Calculated properties

orthorhombic Pb2MgGeSe4 (Pmm2, orthorhombic) was studied in DFT-HSE06, where its V/N equals 25.5 Å^3/atom. WRu3CoSi5 (P4mm) was studied in SG4, where its N(E) within ~0.2 eV of EF equals 0.477 states/eV per atom. Within DFT-r2SCAN, a neutral magnesium self-interstitial (Mg_i) in hexagonal BaMg6Zn4 (P-6m2, hexagonal) (33-atom cell, chemical potentials of the pure elements) is found to have a defect formation energy of 1.64 eV. Within optB88-vdW, Ta substituting for Sn in A15 Mo3Sn (Pm-3n) (1 in 8) (remark: doubtful: it includes the strain energy of another functional's geometry) is found to have an energy of substitution of -0.78 eV. Within DFT-r2SCAN, the (11-20) surface of AgCu2 (P3112) (8.4 Å film) is found to have an E_vac − EF of 4.38 eV. The (11-20) face of rhombohedral SrPbSe2 (R-3m, rhombohedral) (6.5 Å thick film) was studied in DFT-r2SCAN, where its electron affinity (EA) equals 3.29 eV. Within DFT-r2SCAN, neutral bromine on the sulfur site (Br_S) in monoclinic RbTaSBr4 (C2, monoclinic) (28-atom cell, chemical potentials of the pure elements) (remark: doubtful: it includes the strain energy of another functional's geometry) is found to have a defect formation energy of 0.18 eV. Within DFT-r2SCAN, monoclinic Y6As5Bi (C2/m, monoclinic) is found to have a N(E) within ~0.4 eV of EF of 0.104 states/eV per atom. Mg4B15Ge (P1) (close pair) was studied in DFT-HSE06, where its calculated maximum bandgap in the neighbourhood of the Fermi energy equals 0.325 eV and its calculated energy of the lowest unoccupied state relative to the highest occupied state equals 0.325 eV. Neutral hafnium on the zirconium site (Hf_Zr) (site 2 of 2) in monoclinic HfZr2TaSe8 (P2/m, monoclinic) (24 atoms per supercell) was studied in DFT-HSE06, where its N(E) within ~0.4 eV of EF equals 0.241 states/eV per atom. Neutral hydrogen in an interstitial position (H_i) in rhombohedral ordered AlAs0.5Sb0.5 (R-3m, rhombohedral) (28 atoms per supercell) was studied in DFT-HSE06, where its N(E) within ~0.4 eV of EF equals 0.282 states/eV per atom. tetragonal Ti6In2N (P4/mmm, tetragonal) was studied in PET-OMAD-S (machine-learned potential), where its heat of formation equals -0.64 eV per atom.